{"formula": "monoclinic Al2As2GaInSb2", "sg": "Cm", "xc": "r2SCAN+D3(BJ)", "remark": "doubtful: it includes the strain energy of another functional's geometry", "mixing energy relative to InAl3As2Sb2 and InGa3As2Sb2 in the Cm structure [meV per atom]": -8.843}
{"formula": "monoclinic AlAs2Ga2InSb2", "sg": "Cm", "xc": "PBEsol+D3(BJ)", "remark": "doubtful: it includes the strain energy of another functional's geometry", "mixing energy relative to InAl3As2Sb2 and InGa3As2Sb2 in the Cm structure [meV per atom]": -6.325}